DFT results

With DFT-r2SCAN, we obtain for an ordered Li2Mg0.5Hg0.5(010) slab (P21/m) a specific surface energy of 0.67 J/m2.